First-principles data

Within HSE06-D3(BJ)//r2SCAN+rVV10, the etch step (*O)3Si(OH) + HF(g) + NH3(g) → (*O)3SiF + H2O(g) + NH3(g) (HF replacing OH, with NH3 as the proton's relay) on amorphous SiO2 with 1.4 free OH per nm² (at the Si that starts bonded to O at 1.62, O at 1.64, O at 1.64 and O at 1.66 Å, whose 1.62 Å bond breaks, 1.45 nm² cell) (remark: one patch of a glass that a learned potential made; one site of one small amorphous model; the surface is metastable, as it has a lower form) is found to have a calculated Eg of the thin slab before reaction, surface states included of 6.89 eV, a position of the slab's highest filled level prior to reaction, with the vacuum level set to zero of -8.95 eV and a slab conduction band minimum (CBM) including surface states, relative to vacuum, before reaction of -2.05 eV.
Within r2SCAN+rVV10, the etch step (*Si)SiF3 + HF(g) + H2O(g) → *SiH + H2O(g) + SiF4(g) (HF breaking the last Si-Si back bond, with H2O as the proton's relay; once the site has reacted with 2 HF) on H-terminated Si0.5Ge0.5(100)-(2×1) with one H per dimer atom (reactant geometry at the Si center: r(Si-F) = 1.58, 1.59, 1.59 Å, r(Si-Si) = 2.33 Å, the 2.33 Å bond dissociates, in-plane cell area 1.22 nm²) (remark: its k-points omit Γ, so the gap may be too wide; one random arrangement of the alloy; the saddle covers only a later part of the step) is found to have a calculated band gap of the thin slab at the transition state, including surface states of 1.76 eV.
Within r2SCAN+rVV10, the etch step (*Si)2(*SiH)Si(NH2) + HCl(g) → (*Si)2SiCl(NH2) + *SiH2 (HCl breaking the Si-Si dimer bond) on Si(100)-(2×1), with one H on each dimer atom (1.18 nm² cell) (remark: its k-points omit Γ, so the gap may be too wide) is found to have a calculated Eg of the thin slab before reaction, surface states included of 1.67 eV, a calculated band gap of the thin slab at the transition state, including surface states of 1.73 eV and a calculated post-reaction thin-slab bandgap (products adsorbed, surface states included) of 1.73 eV.
A neutral Y atom on Al's site in H-covered AlN(0001)-2×2 with N adatoms (A_cell = 1.00 nm²) was studied in HSE06-D3(BJ)//r2SCAN+rVV10 (remark: its k-points omit Γ, so the gap may be too wide), where its calculated gap of the thin slab with its surface states (with Y in the top atomic layer (a covered site)) equals 3.68 eV, its highest occupied level of the slab (with Y in the top atomic layer (a covered site), relative to vacuum) equals -6.14 eV, its lowest unoccupied level of the slab (with Y in the top atomic layer (a covered site), relative to vacuum) equals -2.46 eV, its calculated gap of the thin slab with its surface states (with Y in the top atomic layer (a site that bears an adatom)) equals 4.39 eV, its highest occupied level of the slab (with Y in the top atomic layer (a site that bears an adatom), relative to vacuum) equals -5.83 eV and its lowest unoccupied level of the slab (with Y in the top atomic layer (a site that bears an adatom), relative to vacuum) equals -1.44 eV.
Within HSE06-D3(BJ)//r2SCAN+rVV10, the etch step (*Ge)3GeH + H2O(g) + H2O(g) → (*Ge)2GeH(OH) + *GeH + H2O(g) (H2O breaking the Ge-Ge back bond, with a second H2O as the proton's relay) on H/Ge(111) at a coverage of one H on every top-layer Ge atom (A_cell = 1.25 nm²) (remark: its k-points omit Γ, so the gap may be too wide) is found to have a calculated Eg of the thin slab before reaction, surface states included of 1.82 eV, a position of the slab's highest filled level prior to reaction, with the vacuum level set to zero of -4.86 eV, a slab conduction band minimum (CBM) including surface states, relative to vacuum, before reaction of -3.04 eV, a calculated band gap of the thin slab at the transition state, including surface states of 1.77 eV, a calculated band gap Eg of the thin slab after reaction (surface states included, any gas-phase product removed) of 1.88 eV and a position of the slab's highest occupied electronic level after the step and loss of any gaseous product (vacuum level set to zero) of -4.73 eV.
Within HSE06-D3(BJ)//r2SCAN+rVV10, the etch step HCl(g) → Cl (on 1 Si) + H (on 1 N) (HCl splitting its H-Cl bond, starting over Si and N) on β-Si3N4(10-10) (clean surface) (A_cell = 1.32 nm²) is found to have a calculated Eg of the thin slab before reaction, surface states included of 2.73 eV, a position of the slab's highest filled level prior to reaction, with the vacuum level set to zero of -5.69 eV, a slab conduction band minimum (CBM) including surface states, relative to vacuum, before reaction of -2.96 eV, a calculated band gap of the thin slab at the transition state, including surface states of 2.77 eV and a calculated post-reaction thin-slab bandgap (products adsorbed, surface states included) of 2.80 eV.
Within r2SCAN+rVV10, the etch step CH2F2(g) → CH2 (on 1 N) + 2 F (each on 1 Al) (CH2F2 breaking its C-F bond) on AlN(10-10) (clean surface) (A_cell = 0.93 nm²) is found to have a calculated Eg of the thin slab before reaction, surface states included of 3.12 eV, a calculated band gap of the thin slab at the transition state, including surface states of 1.68 eV and a calculated post-reaction thin-slab bandgap (products adsorbed, surface states included) of 3.21 eV.
Within HSE06-D3(BJ)//r2SCAN+rVV10, the etch step COF2(g) → COF (on 1 O and 1 Ti) + F (on 1 Ti) (COF2 breaking its C-F bond) on TiO2(101) (anatase, clean surface) (A_cell = 1.16 nm²) is found to have a calculated Eg of the thin slab before reaction, surface states included of 4.04 eV, a position of the slab's highest filled level prior to reaction, with the vacuum level set to zero of -8.58 eV, a slab conduction band minimum (CBM) including surface states, relative to vacuum, before reaction of -4.54 eV and a calculated post-reaction thin-slab bandgap (products adsorbed, surface states included) of 4.04 eV.
The etch step HF(g) → F (on 1 Mg) + H (on 1 O) (HF splitting its H-F bond, starting over Mg and O) on MgO(100) (clean surface) (A_cell = 1.41 nm²) was studied in HSE06-D3(BJ)//r2SCAN+rVV10, where its calculated Eg of the thin slab before reaction, surface states included equals 4.86 eV, its position of the slab's highest filled level prior to reaction, with the vacuum level set to zero equals -6.12 eV, its slab conduction band minimum (CBM) including surface states, relative to vacuum, before reaction equals -1.26 eV and its calculated post-reaction thin-slab bandgap (products adsorbed, surface states included) equals 4.94 eV.
Within HSE06-D3(BJ)//r2SCAN+rVV10, a neutral Sn atom on Si's site in H-covered Si(110) (1.25 nm² cell) (remark: its k-points omit Γ, so the gap may be too wide) is found to have a calculated gap of the thin slab with its surface states (with Sn in the top atomic layer) of 1.91 eV, a highest occupied level of the slab (with Sn in the top atomic layer, relative to vacuum) of -5.26 eV, a lowest unoccupied level of the slab (with Sn in the top atomic layer, relative to vacuum) of -3.35 eV, a calculated gap of the thin slab with its surface states (with Sn in the second atomic layer) of 1.91 eV, a highest occupied level of the slab (with Sn in the second atomic layer, relative to vacuum) of -5.23 eV and a lowest unoccupied level of the slab (with Sn in the second atomic layer, relative to vacuum) of -3.32 eV.
The etch step (*C)3SiF + HF(g) → (*C)2SiF2 + *CH (HF breaking the Si-C back bond) on H-covered 4H-SiC(0001) with one adatom bound to each topmost Si (A_cell = 0.98 nm²) was studied in HSE06-D3(BJ)//r2SCAN+rVV10 (remark: on the hexagonally stacked one of this polytype's two terraces), where its calculated Eg of the thin slab before reaction, surface states included equals 3.42 eV, its position of the slab's highest filled level prior to reaction, with the vacuum level set to zero equals -6.71 eV, its slab conduction band minimum (CBM) including surface states, relative to vacuum, before reaction equals -3.29 eV, its calculated band gap of the thin slab at the transition state, including surface states equals 3.39 eV and its calculated post-reaction thin-slab bandgap (products adsorbed, surface states included) equals 3.38 eV.
Within HSE06-D3(BJ)//r2SCAN+rVV10, the etch step *NH2 + *NH → *N + NH3(g) (NH3 forming from NH2 and a neighbouring NH; once the site has reacted with 3 HF) on bare GaN(10-10) (0.99 nm² cell) (remark: the initial surface may have a lower form) is found to have a calculated Eg of the thin slab before reaction, surface states included of 2.98 eV, a position of the slab's highest filled level prior to reaction, with the vacuum level set to zero of -7.66 eV and a slab conduction band minimum (CBM) including surface states, relative to vacuum, before reaction of -4.68 eV.